Boltzmann equation in r2SCAN run on rhombohedral AlGaN2 in R3m, no. 160, temperature: 300, grain: 20 finished: mean lattice thermal conductivity at 300 K by the Boltzmann equation in r2SCAN = 154.85 W/(m K), lattice thermal conductivity in its worst direction at 300 K by the Boltzmann equation in r2SCAN = 122.25 W/(m K), ratio of the best direction's lattice thermal conductivity to the worst's at 300 K by the Boltzmann equation in r2SCAN = 1.40, mean width of the phonons, as a share of their frequency, at 300 K by the Boltzmann equation in r2SCAN = 0.31 %, share of the lattice thermal conductivity that is tunnelling between modes at 300 K by the Boltzmann equation in r2SCAN = 0.36 %, mean lattice thermal conductivity in r2SCAN at 300 K in grains of 20 nm = 20.1 W/(m K)
Boltzmann equation in r2SCAN+U run on monoclinic Ge3Ni2O8 in C2/m, no. 12 finished: share of the lattice thermal conductivity that is tunnelling between modes in r2SCAN+U at 300 K = 2 %, mean width of the phonons, as a share of their frequency, in r2SCAN+U at 300 K = 1.4 %